Computed values

| Formula | Space group | System | Theory | Remark | Result |
|---|---|---|---|---|---|
| amorphous InGaZnO₄ | - | O atom (bonded to 2 In and 2 Zn; 3.56 Å from the defect) at an O vacancy holding two H (charge +2; as one H on metal and a hydroxyl; the missing O was bonded to 3 In and 1 Zn; nearest metals Zn at 1.7 Å, In at 2.2 Å, In at 2.3 Å, In at 2.5 Å and Zn at 3.0 Å) | LAK on r2SCAN geometries | such values missed their lab check; a learned potential made the glass | quadrupole coupling C_Q of ¹⁷O -2.29 MHz |
| bare (1̄11) surface of monoclinic HfO₂ | - | F atom (in F5Mo; bonded to Mo, and to Hf of the surface; one of 2 alike) of the adsorbed product of the step MoF6 → MoF5* + F*, at a coverage of 0.76/nm² | PBEsol ΔSCF on r2SCAN+rVV10 geometries | its lab check passed, but had no case like this; the product may have lower forms | core-level F 1s binding energy (from the vacuum level of the adsorbate-free surface, calibrated to one measured line) 690.20 eV |
| Si-CH₃-terminated amorphous SiO₂ (4.1 groups per nm²) | - | reaction HfCp(NMe2)3 → Hf(C5H5)(NMe2)2* + NMe2* (opening one of the surface's Si-O bonds; HfCp(NMe2)3 = (cyclopentadienyl)tris(dimethylamido)hafnium), lateral cell area: 1.45 nm² | r2SCAN+rVV10 | not checked against measurements; may include the release of crowding strain; one patch of a glass that a learned potential made; the slab may have a lower form | reaction energy (from the separated reactants to the adsorbed products) -0.39 eV |
| reactant complex of the gas-phase ligand exchange Ru(Me-amd)2(CO)2 + Al(CH3)3 → Ru(Me-amd)(CH3)(CO)2 + Al(Me-amd)(CH3)2 | - | singlet; Me-amd: N,N'-dimethylacetamidinate | ωB97X-D3(BJ) | - | Al-N distance (bond that the reaction forms) 2.05 Å; Al-N Mayer bond order (bond that the reaction forms) 0.40 |
| amorphous In-Ga-Zn oxide (In:Ga:Zn = 4:2:3) | - | mean spectrum of 8 random O atoms, defect-free, quenched sample 2, 1 eV broadening, energy scale calibrated to ZnO's measured peak | r2SCAN with a full core hole | such values missed their lab check; a learned potential made the glass | onset of the O K-edge absorption (where the cross-section reaches 0.25 Mb) 531.61 eV; centroid of the O K-edge absorption (over 528 to 548 eV) 538.44 eV; peak energy of the O K-edge absorption (the only peak) 533.6 eV |
| CH₃ on θ = 0.25 ML O (hcp hollows, 2×2) on Ru(0001) | - | adsorbed without dissociation, 0.99/nm² | rev-vdW-DF2 | - | shortest bond from adsorbate C to surface Ru 2.30 Å |
| gas-phase oxidative addition Mo(CH2CHCH2)Cp(CO) + Si2H6 → Mo(CH2CHCH2)(SiH3)2Cp(CO) | - | - | transition-state theory with Eckart tunneling on r2SCAN-D4//ωB97X-D3(BJ) | the same calculation in ωB97M-V missed its lab check on rates; part of the path wasn't followed, so the barrier may be higher; overstated, as the saddle lies below the reactants; may be far slower at low pressure | log10 of the rate constant in cm³ molecule⁻¹ s⁻¹ (100 °C, high-pressure limit) -15.1; log10 of the rate constant in cm³ molecule⁻¹ s⁻¹ (200 °C, high-pressure limit) -15.1; log10 of the rate constant in cm³ molecule⁻¹ s⁻¹ (300 °C, high-pressure limit) -15.1; log10 of the rate constant in cm³ molecule⁻¹ s⁻¹ (400 °C, high-pressure limit) -15.1 |
| Si₂N₂O | Cmc2₁ | O_N–V_Si, charge -2, spin 1/2, about C1 symmetry, nucleus: N with 2 Si at 1.66 Å, with the most spin | r2SCAN on HSE06 geometries | in a test radical the isotropic part was over 25% off the all-electron value | isotropic ¹⁴N hyperfine coupling a 54.9 MHz; axial ¹⁴N hyperfine coupling b (A∥ = a + 2b) 31.6 MHz |
| hydroxylated m-ZrO₂(1̄11) with 4.5 × 10¹⁴ bridging OH/cm² | - | reaction O-H* + Ru(EtCp)2 → O-Ru(EtCp)* + EtCpH (Ru(EtCp)2 = bis(ethylcyclopentadienyl)ruthenium) at a full inhibitor layer of aniline (bound by aniline + OH* → C6H6N* + H2O; 2.3 per nm²), less one molecule per cell,, 1.33 nm² supercell, gas pressure 10 Pa | transition-state theory on optB88-vdW//r2SCAN+rVV10 | not checked against measurements; an unconfirmed saddle; with estimated vibrations | Arrhenius activation energy of the reaction from the adsorbed state (250 °C) 2.22 eV; log10 of the rate constant of the reaction from the adsorbed state in s⁻¹ (250 °C) -8.9; log10 of the reverse rate constant in s⁻¹ (250 °C) 8.0; log10 of the reaction probability per collision (250 °C) -14.2 |
| decomposition CH₃CH₂C* → CH₃CHC* + H* over Ni-terminated δ-Ni₂Si(100), indexed with b < a < c | - | - | RPBE//rev-vdW-DF2 | not checked against measurements | reaction energy (each species adsorbed separately) -0.07 eV |
| amorphous InGaO_x (In/Ga = 1/1) | - | Ga atom (bonded to 4 O at 1.81 to 1.89 Å), defect-free, melt-quenched sample 3 | HSE06 on r2SCAN geometries | such values missed their lab check; a learned potential made the glass | quadrupole coupling C_Q of ⁷¹Ga -22.4 MHz |
| Si substituting for Hf at the 180° domain wall on (010) in ferroelectric orthorhombic (Pca2_1) Hf₀.₅Zr₀.₅O₂ | - | wall preserving the tetragonal pattern and polar-layer registry, alternating cation layers stacked along c, defect of charge 0 at (0, 0, 0) in the nonpolar parent cell, one per 53 Å² of wall | r2SCAN+rVV10 | not checked against measurements; the defect partly reverses its neighbours | binding energy to the wall (positive if they attract) 0.987 eV; size of its energy difference between the two domains 0.000 eV |
| electron-impact ion-pair formation of Co⁺ and F⁻ from gas-phase CoF | - | - | B2GP-PLYP-D3(BJ)//ωB97X-D3(BJ) | not checked against measurements; a ground state's spin is unsure | thermochemical threshold energy at 0 K 8.33 eV |
| SiHI₂* → SiHI* + I* on the Si-terminated NiSi₂(111) surface | - | - | harmonic transition-state theory on r2SCAN+rVV10//rev-vdW-DF2 | the same calculation in rev-vdW-DF2 missed its lab check on barriers | log10 of the forward rate constant in s⁻¹ (200 °C) 5.4; log10 of the forward rate constant in s⁻¹ (300 °C) 6.7; log10 of the forward rate constant in s⁻¹ (400 °C) 7.5; log10 of the backward rate constant in s⁻¹ (300 °C, per site at unit coverages) 5.3 |
| complex of Ta(CH₃)₃Cl₂ with atomic hydrogen that precedes the gas-phase abstraction yielding Ta(CH₃)₃Cl and HCl | - | multiplicity = 2 | ωB97M-V//ωB97X-D3(BJ) | not checked against measurements; strong spin-orbit coupling is left out | enthalpy at 298 K relative to the separated reactants 3.5 kJ/mol |
| C adlayer on the mixed Co/Si-terminated CoSi₂(110) surface | - | simulation cell of 1.21 nm² in the surface plane | optB88-vdW//rev-vdW-DF2 | not checked against measurements | mean formation energy per adsorbate (0.8 per nm², against CH4(g) and H2(g)) 2.21 eV; mean formation energy per adsorbate (2.5 per nm², against CH4(g) and H2(g)) 2.34 eV |